DFT results

formula	system	theory	remark	O K-edge NEXAFS onset shift referenced to the same atom without the defect [eV]	change in oxygen K-edge X-ray absorption centroid energy from that of the same atom without the defect [eV]
amorphous indium gallium zinc oxide with an atomic ratio of In:Ga:Zn = 1:1:2	O atom (neighbours Ga at 1.82 Å (which has 4 O), Zn at 1.93 Å (4 O), Ga at 1.93 Å (4 O); 2.91 Å from the defect) at an O vacancy (charge 0; the missing O was bonded to 2 In and 1 Ga; nearest metals Ga at 1.5 Å, In at 1.7 Å, In at 2.2 Å, Ga at 3.3 Å and Ga at 3.5 Å)	r2SCAN with a full core hole	such values missed their lab check; a learned potential made the glass	-0.44	0.27
amorphous InGaZnO4 (cooled at 3 K/ps)	O atom (neighbours Ga at 1.86 Å (which has 4 O), Ga at 1.89 Å (4 O), In at 2.17 Å (4 O); 2.4 Å from the defect) at an O vacancy (charge 0; the missing O was bonded to 2 In and 1 Ga; nearest metals In at 1.4 Å, In at 2.3 Å, Ga at 2.4 Å, In at 3.1 Å and Zn at 3.2 Å)	LAK with a full core hole on r2SCAN geometries	such values missed their lab check; a learned potential made the glass	-0.37	0.17
am-Ga2O3	O atom (of a hydroxyl; neighbours Ga at 1.87 Å (which has 4 O), Ga at 1.98 Å (5 O); H at 0.983 Å; 0.98 Å from the defect) at interstitial H (charge +1; as a hydroxyl; nearest metals Ga at 2.4 Å, Ga at 2.5 Å, Ga at 2.8 Å, Ga at 3.0 Å and Ga at 3.1 Å)	LAK with a full core hole on r2SCAN geometries	such values missed their lab check; a learned potential made the glass; includes a lasting rearrangement of the glass	0.93	1.26
amorphous In-Ga-Zn oxide (In:Ga:Zn = 3:1:2)	O atom (neighbours Zn at 1.95 Å (which has 4 O), In at 2.13 Å (5 O), In at 2.16 Å (5 O), In at 2.17 Å (6 O); 2.59 Å from the defect) at an O vacancy (charge 0; the missing O was bonded to 4 In; nearest metals In at 2.0 Å, In at 2.1 Å, In at 2.2 Å, In at 2.6 Å and Ga at 3.5 Å)	r2SCAN with half a core hole	such values missed their lab check; a learned potential made the glass; includes a lasting rearrangement of the glass	-0.53	-0.09
amorphous Ga-Zn oxide (Ga:Zn = 1:1)	O atom (neighbours Ga at 1.85 Å (which has 4 O), Ga at 1.87 Å (4 O), Zn at 2.00 Å (3 O), Zn at 2.43 Å (4 O); 3.48 Å from the defect) at an O vacancy (charge 0; the missing O was bonded to 2 Ga and 1 Zn; nearest metals Ga at 1.4 Å, Zn at 1.8 Å, Ga at 2.1 Å, Ga at 3.3 Å and Zn at 3.3 Å)	LAK with a full core hole on r2SCAN geometries	such values missed their lab check; a learned potential made the glass	-0.45	0.19
amorphous indium gallium zinc oxide with an atomic ratio of In:Ga:Zn = 1:3:2	O atom (of a hydroxyl; neighbours Zn at 1.91 Å (which has 4 O), Zn at 2.01 Å (4 O), Zn at 2.09 Å (5 O); H at 0.993 Å; 0.99 Å from the defect) at interstitial H (charge +1; as a hydroxyl; nearest metals Ga at 2.3 Å, Zn at 2.4 Å, Zn at 2.4 Å, Ga at 2.7 Å and Zn at 2.7 Å)	r2SCAN with half a core hole	such values missed their lab check; a learned potential made the glass	1.62	1.38
amorphous In-Zn oxide (In:Zn = 1:1)	O atom (of a hydroxyl; neighbours In at 2.07 Å (which has 5 O), In at 2.30 Å (6 O), In at 2.47 Å (6 O); H at 1.010 Å; 1.01 Å from the defect) at interstitial H (charge +1; as a hydroxyl; nearest metals In at 2.6 Å, Zn at 2.6 Å, In at 2.6 Å, In at 2.7 Å and In at 3.2 Å)	LAK with a full core hole on r2SCAN geometries	such values missed their lab check; a learned potential made the glass	2.15	1.37
amorphous Ga-Zn oxide (Ga:Zn = 1:2)	O atom (neighbours Ga at 1.86 Å (which has 4 O), Zn at 1.97 Å (4 O), Zn at 2.01 Å (4 O), Zn at 2.34 Å (4 O); 1.54 Å from the defect) at an O vacancy (charge +2; the missing O was bonded to 2 Ga and 2 Zn; nearest metals Zn at 1.6 Å, Zn at 2.1 Å, Ga at 2.4 Å, Ga at 2.9 Å and Zn at 3.1 Å)	r2SCAN with a full core hole	such values missed their lab check; a learned potential made the glass; includes a lasting rearrangement of the glass	0.69	-0.32